Relaxed structures from a DFT study of the reaction PH2C(CH3)3(g) → PHC(CH3)3* + H* (dissociative adsorption) at the two atoms of one dimer (bare As and bare As) on clean AlAs(001)-c(4×4)β; the dimer is the middle one of its block

They can include metastable forms, forms that only their symmetry keeps from distorting, and reference structures, such as a clean host or a free molecule. Many lattices were held, and may come from another functional. Learned potentials proposed many of the starting structures, and made any amorphous part.

A slab (24 Al, 38 As, 4 C, 23 H and 1 P atoms), relaxed in r2SCAN+rVV10 with the first 28 atoms held:
90
Lattice="11.331 0 0 0 11.331 0 0 0 30" pbc="T T F"
H 0.594 0.594 6
H 6.259 0.594 6
H 2.239 2.239 6
H 7.904 2.239 6
H 5.072 5.072 6
H 10.737 5.072 6
H 0.594 6.259 6
H 6.259 6.259 6
H 2.239 7.904 6
H 7.904 7.904 6
H 5.072 10.737 6
H 10.737 10.737 6
As 1.416 1.416 6.994
As 7.082 1.416 6.994
As 4.249 4.249 6.994
As 9.915 4.249 6.994
As 1.416 7.082 6.994
As 7.082 7.082 6.994
As 4.249 9.915 6.994
As 9.915 9.915 6.994
Al 2.833 0 8.41
Al 8.498 0 8.41
Al 0 2.833 8.41
Al 5.665 2.833 8.41
Al 2.833 5.665 8.41
Al 8.498 5.665 8.41
Al 0 8.498 8.41
Al 5.665 8.498 8.41
As 9.91 1.427 9.825
As 4.228 1.475 9.83
As 1.477 4.227 9.824
As 7.108 4.216 9.825
As 4.214 7.11 9.82
As 9.921 7.126 9.826
As 1.428 9.911 9.831
As 7.126 9.92 9.821
Al 5.696 0.051 11.194
Al 5.616 5.623 11.191
Al 0.06 5.694 11.193
Al 0.035 0.039 11.268
Al 2.883 2.886 11.324
Al 8.556 2.861 11.257
Al 2.869 8.557 11.259
Al 8.632 8.635 11.255
As 7.108 7.122 12.408
As 10.043 4.231 12.589
As 4.243 10.033 12.603
As 7.116 1.442 12.671
As 1.447 1.454 12.684
As 1.454 7.114 12.67
As 4.27 4.279 12.81
As 9.997 10.003 12.814
Al 8.537 5.707 13.728
Al 5.717 8.538 13.77
Al 2.865 0.054 14.138
Al 0.053 2.871 14.149
Al 8.622 0.227 14.192
Al 5.623 2.693 14.172
Al 2.692 5.627 14.19
Al 0.226 8.62 14.175
As 7.177 4.412 15.259
As 9.831 7.072 15.25
As 4.41 7.187 15.307
As 7.068 9.84 15.314
As 4.204 1.396 15.692
As 10.028 1.547 15.709
As 1.384 4.216 15.716
As 1.537 10.031 15.693
As 6.222 6.199 16.726
As 8.042 8.018 16.729
As 8.935 3.487 16.764
As 10.766 5.32 16.756
As 3.464 8.959 16.786
As 5.291 10.807 16.785
P 6.228 8.562 19.313
H 3.679 10.05 19.58
H 3.524 7.515 19.697
H 7.143 9.583 19.677
H 7.006 7.503 19.853
C 4.234 10.052 20.522
H 4.901 10.919 20.524
C 4.051 7.552 20.655
C 5.005 8.746 20.725
H 4.582 6.605 20.792
H 3.511 10.18 21.335
H 3.301 7.634 21.45
C 5.725 8.771 22.071
H 6.422 9.61 22.139
H 6.285 7.847 22.244
H 4.991 8.877 22.879

A slab (24 Al, 38 As, 4 C, 23 H and 1 P atoms), relaxed in r2SCAN+rVV10 with the first 28 atoms held:
90
Lattice="11.331 0 0 0 11.331 0 0 0 30" pbc="T T F"
H 0.594 0.594 6
H 6.259 0.594 6
H 2.239 2.239 6
H 7.904 2.239 6
H 5.072 5.072 6
H 10.737 5.072 6
H 0.594 6.259 6
H 6.259 6.259 6
H 2.239 7.904 6
H 7.904 7.904 6
H 5.072 10.737 6
H 10.737 10.737 6
As 1.416 1.416 6.994
As 7.082 1.416 6.994
As 4.249 4.249 6.994
As 9.915 4.249 6.994
As 1.416 7.082 6.994
As 7.082 7.082 6.994
As 4.249 9.915 6.994
As 9.915 9.915 6.994
Al 2.833 0 8.41
Al 8.498 0 8.41
Al 0 2.833 8.41
Al 5.665 2.833 8.41
Al 2.833 5.665 8.41
Al 8.498 5.665 8.41
Al 0 8.498 8.41
Al 5.665 8.498 8.41
As 9.908 1.432 9.815
As 4.232 1.476 9.832
As 1.475 4.238 9.829
As 7.098 4.236 9.83
As 4.217 7.108 9.821
As 9.926 7.118 9.838
As 1.429 9.906 9.826
As 7.134 9.895 9.815
Al 0.032 0.038 11.244
Al 5.697 0.022 11.172
Al 8.565 2.879 11.241
Al 5.617 5.645 11.223
Al 0.063 5.694 11.22
Al 2.911 2.923 11.323
Al 2.862 8.545 11.254
Al 8.609 8.596 11.271
As 7.106 7.109 12.503
As 7.123 1.422 12.596
As 1.445 1.481 12.623
As 10.032 4.246 12.611
As 4.226 10.024 12.595
As 1.482 7.104 12.711
As 4.297 4.295 12.844
As 9.992 9.981 12.781
Al 8.417 5.548 13.837
Al 5.677 8.55 13.815
Al 2.834 0.087 14.08
Al 8.692 0.294 14.101
Al 0.067 2.862 14.127
Al 5.764 2.734 14.153
Al 0.228 8.645 14.158
Al 2.751 5.649 14.261
As 9.871 6.975 15.244
As 6.972 10.069 15.241
As 7.109 4.33 15.423
As 4.378 7.342 15.509
As 4.187 1.468 15.568
As 1.43 10.163 15.649
As 10.133 1.456 15.674
As 1.384 4.218 15.723
As 7.98 8.156 16.43
As 8.95 3.358 16.718
As 10.738 5.233 16.805
As 3.346 9.175 16.807
As 5.216 10.975 16.793
As 6.106 6.678 17.231
H 8.545 8.689 17.732
H 3.715 5.775 18.477
H 2.75 7.169 18.993
P 5.541 8.208 18.988
C 3.422 6.38 19.343
H 6.842 7.994 19.536
H 5.896 5.207 19.707
H 2.855 5.725 20.013
C 4.63 6.947 20.09
C 5.539 5.809 20.548
H 3.477 8.557 21.011
H 6.409 6.185 21.092
H 4.982 5.142 21.217
C 4.15 7.747 21.306
H 4.988 8.183 21.857
H 3.607 7.083 21.99

A slab (24 Al, 38 As, 4 C, 23 H and 1 P atoms), relaxed in r2SCAN+rVV10 with the first 28 atoms held:
90
Lattice="11.331 0 0 0 11.331 0 0 0 30" pbc="T T F"
H 0.594 0.594 6
H 6.259 0.594 6
H 2.239 2.239 6
H 7.904 2.239 6
H 5.072 5.072 6
H 10.737 5.072 6
H 0.594 6.259 6
H 6.259 6.259 6
H 2.239 7.904 6
H 7.904 7.904 6
H 5.072 10.737 6
H 10.737 10.737 6
As 1.416 1.416 6.994
As 7.082 1.416 6.994
As 4.249 4.249 6.994
As 9.915 4.249 6.994
As 1.416 7.082 6.994
As 7.082 7.082 6.994
As 4.249 9.915 6.994
As 9.915 9.915 6.994
Al 2.833 0 8.41
Al 8.498 0 8.41
Al 0 2.833 8.41
Al 5.665 2.833 8.41
Al 2.833 5.665 8.41
Al 8.498 5.665 8.41
Al 0 8.498 8.41
Al 5.665 8.498 8.41
As 9.909 1.425 9.823
As 4.229 1.474 9.83
As 1.477 4.226 9.825
As 7.108 4.217 9.825
As 4.215 7.111 9.817
As 9.92 7.127 9.826
As 1.429 9.911 9.831
As 7.126 9.923 9.825
Al 5.697 0.056 11.2
Al 5.618 5.628 11.19
Al 0.058 5.693 11.192
Al 0.033 0.038 11.266
Al 2.884 2.885 11.325
Al 8.556 2.858 11.255
Al 2.875 8.559 11.258
Al 8.633 8.636 11.258
As 7.108 7.125 12.413
As 10.042 4.225 12.587
As 4.246 10.035 12.607
As 7.118 1.447 12.68
As 1.444 1.45 12.682
As 1.459 7.114 12.662
As 4.275 4.281 12.805
As 9.999 10.004 12.818
Al 8.538 5.705 13.725
Al 5.726 8.548 13.78
Al 2.86 0.052 14.139
Al 0.055 2.87 14.149
Al 8.621 0.224 14.2
Al 5.619 2.7 14.175
Al 2.693 5.624 14.181
Al 0.233 8.614 14.171
As 9.846 7.064 15.229
As 7.184 4.416 15.275
As 4.405 7.189 15.293
As 7.074 9.84 15.342
As 4.19 1.408 15.681
As 10.03 1.548 15.714
As 1.397 4.208 15.71
As 1.537 10.025 15.702
As 10.786 5.326 16.744
As 6.21 6.209 16.723
As 8.061 7.999 16.731
As 8.951 3.496 16.775
As 3.467 8.949 16.795
As 5.266 10.816 16.783
H 7.795 0.604 18.133
H 9.533 10.146 18.145
C 7.851 0.658 19.225
C 9.564 10.171 19.238
P 6.896 9.39 19.397
H 8.616 1.401 19.476
H 10.355 10.873 19.522
H 6.889 1.021 19.599
H 9.848 9.177 19.598
C 8.234 10.639 19.835
H 7.312 8.346 20.268
H 5.877 9.874 20.261
C 8.365 10.775 21.352
H 9.143 0.18 21.589
H 8.647 9.826 21.817
H 7.431 11.114 21.807

A slab (24 Al, 38 As, 4 C, 23 H and 1 P atoms), relaxed in r2SCAN+rVV10 with the first 28 atoms held:
90
Lattice="11.331 0 0 0 11.331 0 0 0 30" pbc="T T F"
H 0.594 0.594 6
H 6.259 0.594 6
H 2.239 2.239 6
H 7.904 2.239 6
H 5.072 5.072 6
H 10.737 5.072 6
H 0.594 6.259 6
H 6.259 6.259 6
H 2.239 7.904 6
H 7.904 7.904 6
H 5.072 10.737 6
H 10.737 10.737 6
As 1.416 1.416 6.994
As 7.082 1.416 6.994
As 4.249 4.249 6.994
As 9.915 4.249 6.994
As 1.416 7.082 6.994
As 7.082 7.082 6.994
As 4.249 9.915 6.994
As 9.915 9.915 6.994
Al 2.833 0 8.41
Al 8.498 0 8.41
Al 0 2.833 8.41
Al 5.665 2.833 8.41
Al 2.833 5.665 8.41
Al 8.498 5.665 8.41
Al 0 8.498 8.41
Al 5.665 8.498 8.41
As 9.911 1.428 9.831
As 4.227 1.477 9.824
As 1.475 4.228 9.83
As 7.11 4.214 9.82
As 4.216 7.107 9.825
As 9.922 7.125 9.823
As 1.426 9.91 9.825
As 7.127 9.92 9.826
Al 5.694 0.059 11.19
Al 5.624 5.617 11.193
Al 0.055 5.696 11.196
Al 0.04 0.036 11.268
Al 2.887 2.884 11.326
Al 8.558 2.871 11.26
Al 2.861 8.556 11.256
Al 8.637 8.631 11.256
As 7.123 7.108 12.411
As 10.035 4.244 12.604
As 4.231 10.043 12.588
As 1.454 1.447 12.684
As 7.113 1.455 12.667
As 1.445 7.116 12.675
As 4.279 4.271 12.812
As 10.004 9.996 12.814
Al 5.708 8.539 13.728
Al 8.54 5.717 13.772
Al 0.056 2.865 14.14
Al 2.871 0.053 14.15
Al 8.618 0.227 14.172
Al 5.627 2.692 14.19
Al 2.696 5.624 14.178
Al 0.227 8.62 14.195
As 7.192 4.404 15.307
As 9.837 7.069 15.32
As 4.415 7.182 15.264
As 7.072 9.834 15.251
As 4.215 1.385 15.716
As 10.03 1.536 15.691
As 1.397 4.203 15.697
As 1.547 10.028 15.712
As 6.206 6.218 16.721
As 8.017 8.049 16.732
As 8.958 3.454 16.796
As 10.8 5.284 16.788
As 3.488 8.938 16.771
As 5.321 10.771 16.76
P 8.742 6.105 19.303
H 6.202 7.645 19.425
H 9.718 7.079 19.639
H 6.029 5.128 19.753
H 9.437 5.019 19.896
H 7.438 8.581 20.283
C 6.761 7.725 20.362
C 6.542 5.251 20.711
C 7.514 6.432 20.684
H 7.056 4.314 20.946
H 6.041 7.938 21.16
H 5.78 5.419 21.481
C 8.221 6.564 22.031
H 8.921 7.404 22.036
H 8.775 5.656 22.284
H 7.48 6.738 22.822

A slab (24 Al, 38 As, 4 C, 23 H and 1 P atoms), relaxed in r2SCAN+rVV10 with the first 28 atoms held:
90
Lattice="11.331 0 0 0 11.331 0 0 0 30" pbc="T T F"
H 0.594 0.594 6
H 6.259 0.594 6
H 2.239 2.239 6
H 7.904 2.239 6
H 5.072 5.072 6
H 10.737 5.072 6
H 0.594 6.259 6
H 6.259 6.259 6
H 2.239 7.904 6
H 7.904 7.904 6
H 5.072 10.737 6
H 10.737 10.737 6
As 1.416 1.416 6.994
As 7.082 1.416 6.994
As 4.249 4.249 6.994
As 9.915 4.249 6.994
As 1.416 7.082 6.994
As 7.082 7.082 6.994
As 4.249 9.915 6.994
As 9.915 9.915 6.994
Al 2.833 0 8.41
Al 8.498 0 8.41
Al 0 2.833 8.41
Al 5.665 2.833 8.41
Al 2.833 5.665 8.41
Al 8.498 5.665 8.41
Al 0 8.498 8.41
Al 5.665 8.498 8.41
As 9.911 1.426 9.827
As 4.228 1.475 9.828
As 1.477 4.226 9.828
As 7.109 4.215 9.823
As 4.215 7.108 9.821
As 9.921 7.127 9.824
As 1.428 9.911 9.829
As 7.126 9.921 9.825
Al 5.692 0.053 11.196
Al 5.615 5.616 11.191
Al 0.055 5.693 11.193
Al 0.036 0.036 11.269
Al 2.882 2.881 11.328
Al 8.554 2.86 11.257
Al 2.865 8.554 11.258
Al 8.632 8.632 11.256
As 7.11 7.114 12.406
As 10.037 4.232 12.593
As 4.235 10.035 12.6
As 1.449 1.447 12.69
As 7.115 1.444 12.674
As 1.45 7.112 12.671
As 4.273 4.271 12.814
As 10 9.999 12.815
Al 8.528 5.704 13.739
Al 5.711 8.534 13.753
Al 0.049 2.867 14.148
Al 2.862 0.043 14.152
Al 8.619 0.223 14.189
Al 5.618 2.682 14.183
Al 2.687 5.619 14.184
Al 0.228 8.619 14.183
As 7.184 4.398 15.278
As 9.835 7.061 15.262
As 4.4 7.185 15.282
As 7.066 9.833 15.289
As 4.208 1.379 15.708
As 10.03 1.538 15.706
As 1.384 4.209 15.712
As 1.534 10.023 15.712
As 6.204 6.2 16.709
As 8.033 8.012 16.707
As 8.943 3.471 16.783
As 10.777 5.308 16.77
As 3.466 8.938 16.794
As 5.294 10.779 16.788
H 8.328 10.934 18.117
C 8.345 0.218 19.024
H 9.293 0.768 19.025
H 7.529 0.944 18.958
H 6.836 8.865 19.302
H 9.383 9.038 19.44
C 9.396 9.688 20.32
P 6.558 9.852 20.291
H 10.355 10.22 20.33
C 8.242 10.688 20.286
H 9.35 9.055 21.21
H 6.822 8.953 21.362
C 8.293 0.258 21.523
H 9.239 0.81 21.539
H 7.477 0.987 21.523
H 8.229 11.005 22.445

A slab (24 Al, 38 As, 4 C, 23 H and 1 P atoms), relaxed in r2SCAN+rVV10 with the first 28 atoms held:
90
Lattice="11.331 0 0 0 11.331 0 0 0 30" pbc="T T F"
H 0.594 0.594 6
H 6.259 0.594 6
H 2.239 2.239 6
H 7.904 2.239 6
H 5.072 5.072 6
H 10.737 5.072 6
H 0.594 6.259 6
H 6.259 6.259 6
H 2.239 7.904 6
H 7.904 7.904 6
H 5.072 10.737 6
H 10.737 10.737 6
As 1.416 1.416 6.994
As 7.082 1.416 6.994
As 4.249 4.249 6.994
As 9.915 4.249 6.994
As 1.416 7.082 6.994
As 7.082 7.082 6.994
As 4.249 9.915 6.994
As 9.915 9.915 6.994
Al 2.833 0 8.41
Al 8.498 0 8.41
Al 0 2.833 8.41
Al 5.665 2.833 8.41
Al 2.833 5.665 8.41
Al 8.498 5.665 8.41
Al 0 8.498 8.41
Al 5.665 8.498 8.41
As 9.911 1.435 9.83
As 4.231 1.464 9.832
As 1.466 4.23 9.829
As 7.104 4.224 9.823
As 4.223 7.105 9.818
As 9.909 7.132 9.818
As 1.437 9.911 9.836
As 7.135 9.907 9.814
Al 5.699 0.021 11.184
Al 5.616 5.623 11.204
Al 0.023 5.691 11.186
Al 0.038 0.041 11.266
Al 2.885 2.887 11.316
Al 8.558 2.883 11.255
Al 2.892 8.557 11.259
Al 8.635 8.635 11.266
As 7.112 7.122 12.425
As 7.119 1.432 12.619
As 9.997 4.271 12.635
As 1.434 7.116 12.614
As 4.295 9.988 12.636
As 1.45 1.458 12.681
As 4.267 4.27 12.813
As 10.002 10.009 12.82
Al 8.492 5.744 13.825
Al 5.777 8.512 13.864
Al 2.895 0.05 14.108
Al 5.637 2.65 14.133
Al 0.056 2.892 14.139
Al 2.649 5.64 14.137
Al 8.612 0.256 14.167
Al 0.255 8.616 14.15
As 7.124 4.335 15.278
As 4.336 7.13 15.273
As 9.887 7.113 15.28
As 7.143 9.896 15.351
As 4.211 1.391 15.68
As 10.022 1.574 15.687
As 1.385 4.233 15.705
As 1.571 10.032 15.653
H 4.566 4.573 16.704
As 8.93 3.486 16.778
As 10.78 5.328 16.771
As 5.649 5.655 16.795
As 8.312 8.239 16.836
As 3.456 8.932 16.764
As 5.279 10.79 16.766
H 10.165 10.452 17.106
P 10.098 9.288 17.917
H 8.324 0.364 18.352
H 7.278 10.325 18.768
C 8.111 10.942 19.118
H 10.719 0.451 19.273
C 9.338 10.096 19.432
H 7.77 0.132 20.021
C 10.461 10.988 19.98
H 8.206 8.341 20.06
H 0.035 10.414 20.198
C 8.992 9.001 20.44
H 9.864 8.389 20.684
H 10.127 0.126 20.912
H 8.625 9.455 21.367

A slab (24 Al, 38 As, 4 C, 23 H and 1 P atoms), relaxed in r2SCAN+rVV10 with the first 28 atoms held:
90
Lattice="11.331 0 0 0 11.331 0 0 0 30" pbc="T T F"
H 0.594 0.594 6
H 6.259 0.594 6
H 2.239 2.239 6
H 7.904 2.239 6
H 5.072 5.072 6
H 10.737 5.072 6
H 0.594 6.259 6
H 6.259 6.259 6
H 2.239 7.904 6
H 7.904 7.904 6
H 5.072 10.737 6
H 10.737 10.737 6
As 1.416 1.416 6.994
As 7.082 1.416 6.994
As 4.249 4.249 6.994
As 9.915 4.249 6.994
As 1.416 7.082 6.994
As 7.082 7.082 6.994
As 4.249 9.915 6.994
As 9.915 9.915 6.994
Al 2.833 0 8.41
Al 8.498 0 8.41
Al 0 2.833 8.41
Al 5.665 2.833 8.41
Al 2.833 5.665 8.41
Al 8.498 5.665 8.41
Al 0 8.498 8.41
Al 5.665 8.498 8.41
As 9.913 1.434 9.833
As 4.23 1.466 9.832
As 1.466 4.23 9.832
As 7.106 4.221 9.819
As 4.224 7.104 9.82
As 9.91 7.133 9.816
As 1.435 9.911 9.831
As 7.133 9.91 9.817
Al 5.694 0.023 11.186
Al 5.619 5.616 11.201
Al 0.024 5.697 11.186
Al 0.045 0.042 11.269
Al 2.885 2.884 11.322
Al 8.559 2.885 11.255
Al 2.884 8.557 11.254
Al 8.638 8.637 11.264
As 7.12 7.114 12.416
As 7.122 1.431 12.618
As 9.996 4.279 12.631
As 1.432 7.123 12.621
As 4.272 9.997 12.633
As 1.458 1.452 12.694
As 4.268 4.268 12.816
As 10.013 10.006 12.819
Al 8.513 5.763 13.834
Al 5.748 8.495 13.82
Al 2.893 0.048 14.145
Al 5.643 2.649 14.134
Al 0.05 2.894 14.13
Al 2.646 5.641 14.136
Al 8.631 0.261 14.157
Al 0.268 8.63 14.169
As 7.128 4.344 15.263
As 4.338 7.128 15.273
As 9.897 7.137 15.301
As 7.124 9.887 15.273
As 4.243 1.381 15.703
As 10.027 1.577 15.686
As 1.382 4.231 15.699
As 1.576 10.028 15.708
H 4.569 4.564 16.687
As 8.923 3.483 16.761
As 10.772 5.314 16.763
As 5.651 5.647 16.786
As 8.224 8.242 16.783
As 3.498 8.931 16.774
As 5.339 10.778 16.765
P 9.575 9.909 17.729
H 8.401 10.59 18.171
H 11.224 7.551 18.574
H 0.823 9.046 18.771
C 0.041 8.426 19.217
C 10.074 9.213 19.409
H 8.843 7.415 19.52
H 11.072 11.123 19.788
C 9.014 8.343 20.075
H 0.401 8.064 20.186
H 8.058 8.867 20.163
C 10.35 10.454 20.266
H 9.434 11.021 20.459
H 9.343 8.065 21.084
H 10.767 10.142 21.23

A slab (24 Al, 38 As, 4 C, 23 H and 1 P atoms), relaxed in r2SCAN+rVV10 with the first 28 atoms held:
90
Lattice="11.331 0 0 0 11.331 0 0 0 30" pbc="T T F"
H 0.594 0.594 6
H 6.259 0.594 6
H 2.239 2.239 6
H 7.904 2.239 6
H 5.072 5.072 6
H 10.737 5.072 6
H 0.594 6.259 6
H 6.259 6.259 6
H 2.239 7.904 6
H 7.904 7.904 6
H 5.072 10.737 6
H 10.737 10.737 6
As 1.416 1.416 6.994
As 7.082 1.416 6.994
As 4.249 4.249 6.994
As 9.915 4.249 6.994
As 1.416 7.082 6.994
As 7.082 7.082 6.994
As 4.249 9.915 6.994
As 9.915 9.915 6.994
Al 2.833 0 8.41
Al 8.498 0 8.41
Al 0 2.833 8.41
Al 5.665 2.833 8.41
Al 2.833 5.665 8.41
Al 8.498 5.665 8.41
Al 0 8.498 8.41
Al 5.665 8.498 8.41
As 9.91 1.436 9.832
As 4.227 1.467 9.832
As 1.47 4.226 9.829
As 7.102 4.227 9.817
As 4.226 7.102 9.816
As 9.915 7.129 9.822
As 1.438 9.908 9.834
As 7.131 9.912 9.818
Al 5.694 0.031 11.189
Al 5.615 5.616 11.204
Al 0.041 5.693 11.189
Al 0.038 0.037 11.264
Al 2.88 2.881 11.326
Al 8.559 2.897 11.25
Al 2.897 8.553 11.254
Al 8.634 8.635 11.262
As 7.11 7.118 12.417
As 7.108 1.462 12.614
As 10.006 4.278 12.63
As 1.469 7.101 12.625
As 4.282 9.994 12.634
As 1.444 1.449 12.691
As 4.262 4.268 12.822
As 10.005 10.004 12.816
Al 8.504 5.754 13.816
Al 5.736 8.482 13.842
Al 2.869 0.026 14.127
Al 8.6 0.265 14.135
Al 0.028 2.872 14.142
Al 0.268 8.599 14.134
Al 5.615 2.65 14.152
Al 2.655 5.615 14.18
As 7.143 4.343 15.262
As 4.353 7.113 15.318
As 9.901 7.127 15.276
As 7.125 9.898 15.271
As 4.208 1.353 15.689
As 10.001 1.543 15.695
As 1.351 4.206 15.715
As 1.544 10.006 15.686
H 9.681 9.686 16.7
As 8.917 3.474 16.772
As 10.764 5.319 16.769
As 6.045 5.981 16.774
As 8.599 8.603 16.802
As 3.473 8.939 16.777
As 5.322 10.776 16.76
P 4.663 4.356 17.751
H 5.766 3.474 17.942
H 2.777 6.134 19.039
H 4.281 7.067 19.091
C 4.543 4.948 19.537
C 3.734 6.243 19.56
H 6.488 5.926 19.705
H 2.786 3.672 19.797
H 4.313 2.885 20.229
H 6.486 4.227 20.209
C 5.9 5.151 20.206
C 3.768 3.833 20.251
H 3.526 6.534 20.596
H 5.758 5.464 21.247
H 3.618 4.11 21.301
